DFT-r2SCAN predicts that Al2RhNiMn (I4mm) has a B_0 of 151 GPa.

DFT-r2SCAN gives Mo9V4N14 (P63/m) a B_0 of 320 GPa.

In the lab, MoCuO4 (γ, P-1) shows a bulk modulus of 68 GPa (third-order Birch-Murnaghan fit, B' = 3.1, high-pressure powder XRD). r2SCAN+U predicts that MoCuO4 (C2/c) has a B_0 of 38 GPa.

r2SCAN+rVV10 predicts that In23C40F37 (P1) (no spin) has a B_0 of 64 GPa.

r2SCAN+U predicts that Cu2SiO4 (R-3) has a B_0 of 117 GPa.

DFT-r2SCAN gives Ir49Re3Hf12 (I4/mmm) a B_0 of 317 GPa.

DFT-PBEsol gives Ni4SbAs3 (Pmmn) a B_0 of 147 GPa.

DFT-r2SCAN predicts that V2Ga2S5 (P-3m1) has a B_0 of 33 GPa.

DFT-r2SCAN predicts that GaNbO4 (C2/m) has a B_0 of 188 GPa.

DFT-r2SCAN gives NbCaO3 (Pnma) a B_0 of 179 GPa.

DFT-r2SCAN gives Ru4Fe3Cr (P4/mmm) a B_0 of 230 GPa.

r2SCAN+rVV10 predicts that CuCaLi3Te3 (I-4m2) has a B_0 of 39 GPa.